| compound | case | method | remark | result |
|---|---|---|---|---|
| interstitial N at the coincidence interface of B20 CoSi(001) with Ru(0001) | one solute atom per 0.96 nm², with Ru strained 2.5% and -1.4% to fit a 5:15 surface-cell match at 11.6° rotation | r²SCAN | not checked against measurements; an idealized interface, with no sites tried inside the Ru; the host has moments that may be an artifact; the interface was relaxed in a higher electronic state | interstitial segregation energy from bulk CoSi at the lowest-energy segregation site (negative if exothermic) -2.02 eV |
| amorphous TiO2 | one He atom, at one cell's lowest site, centred 2.32 Å from the nearest atom of the undisturbed glass, closest contact He to O 2.40 Å | rev-vdW-DF2 on r2SCAN+rVV10 geometries | not checked against measurements; a learned potential made the glass | energy of solution from the gas phase (negative if energetically favourable) 0.20 eV |
| reaction Pt(acac)* → Pt* + acac* on Si-terminated PtSi(011) (axes b < a < c) | acac: acetylacetonate | harmonic transition-state theory on r2SCAN+rVV10//rev-vdW-DF2 | the same calculation in rev-vdW-DF2 missed its lab check on barriers | log10 k_fwd (s⁻¹) at 200 °C 6.8; log10 k_fwd (s⁻¹) at 300 °C 7.9; log10 k_fwd (s⁻¹) at 400 °C 8.7; 300 °C reverse rate constant per site at unit coverages, log10(k/s⁻¹) 10.5 |
| amorphous In-Ga-Zn-O (In:Ga:Zn = 2:1:1) | O atom (bonded to 2 In and 2 Zn; 3.72 Å from the defect) at an O vacancy holding two H (charge +2; as one H on metal and a hydroxyl; the missing O was bonded to 4 In; nearest metals In at 2.0 Å, In at 2.3 Å, In at 2.4 Å, In at 2.7 Å and In at 3.6 Å) | LAK on r2SCAN geometries | such values missed their lab check; a learned potential made the glass | C_Q (e²qQ/h) of ¹⁷O -2.58 MHz |
| SiHF3* dissociation to SiHF2* + F* on Ni-terminated δ-Ni2Si(100) (cell axes ordered b < a < c) | - | harmonic transition-state theory on rev-vdW-DF2 | this method missed its lab check on barriers; it probably has a faster way to split | log10 k_fwd (s⁻¹) at 200 °C 4.8; log10 k_fwd (s⁻¹) at 300 °C 6.2; log10 k_fwd (s⁻¹) at 400 °C 7.2; 300 °C reverse rate constant per site at unit coverages, log10(k/s⁻¹) 7.7; log10 of the fraction of gas-phase collisions with the surface that lead to reaction at 300 °C -1.2 |
| gas-phase dissociative ionization e⁻ + MoMe(CO) → MoMe⁺ + CO + 2 e⁻ | - | ωB97M-V//ωB97X-D3(BJ) | not checked against measurements | 0 K thermochemical threshold energy 8.08 eV |
| HfO2:Al (Pca2₁, 6.25% cation-site substitution, 1.56% of O sites vacant for charge balance) | uniform switching with polar-spacer interchange, (001) film, ε_biax = -3%, one quasirandom Hf30Al2O63 cell | r2SCAN+rVV10 | - | transition-state cell volume normalised by the number of cation sites 31.48 Å3; computed band-gap energy (at the transition state) 4.39 eV |
| O⁻ + FeO⁺ ion-pair channel of gas-phase FeO2 under electron impact | - | B2GP-PLYP-D3(BJ)//ωB97X-D3(BJ) | not checked against measurements; a ground state's spin is unsure | 0 K thermochemical threshold energy 10.78 eV |
| S at the Ir(111)/3C-SiC(111) coincidence interface with Si-terminated SiC | most stable interstitial site, one solute atom per 0.77 nm², matched at 4:3 surface cells, rotated by 30°, SiC strained by 1.9% and 1.9% | r²SCAN | not checked against measurements; an idealized interface, with no sites tried inside the SiC | E_seg vs. substitutional solute in bulk Ir (E_seg < 0: segregation favored) 0.29 eV |
| Σ9 (110) twist grain boundary in bcc Nb | - | r²SCAN | - | nearest-neighbour Nb–Nb spacing (minimum) 2.77 Å |
| the reaction Ta(Cp)* + H* → Ta* + CpH* on Si-terminated TaSi2(10-12) | - | r2SCAN+rVV10//rev-vdW-DF2 | the same calculation in rev-vdW-DF2 missed its lab check; the saddle is only one stage's, and another may be higher; DFT didn't follow the whole path | E_a relative to separately adsorbed reactants 4.33 eV |
| the first intermediate in the aqueous cleavage of the Si-O bond of SiF3-OSiF3 (a cluster model of SiO2) by HF with H3O⁺ | 3 further explicit waters, etchant at 1 mol/L, its parts already together, associative path; at this point: adduct | ωB97M-V/SMD//B3LYP-D4 | - | Wiberg bond index of the Si–O bond to the leaving group 0.63; IAO partial charge of the central Si 2.07 e; IAO partial charge of the leaving oxygen atom -1.03 e |